Calculated properties

Calculations on DyCuW$_2$O$_8$ (space group P$\bar{1}$) with r2SCAN yield a potential well depth ΔE of the polar state of 0.0 meV per atom and a polarisation switching energy barrier E$_b$ of 0.0 meV per atom.
Calculations on WSBr$_4$ (space group I4) with r²SCAN+rVV10 yield a potential well depth ΔE of the polar state of 120.3 meV per atom and a polarisation switching energy barrier E$_b$ of 120.3 meV per atom.
With r²SCAN+rVV10, we obtain for WOSBr (space group C2) a potential well depth ΔE of the polar state of 2.0 meV per atom and a polarisation switching energy barrier E$_b$ of 2.0 meV per atom.
Calculations on DySbOS$_2$ (space group Pmn2$_1$) with r²SCAN, an upper bound yield a potential well depth ΔE of the polar state of 8.2 meV per atom.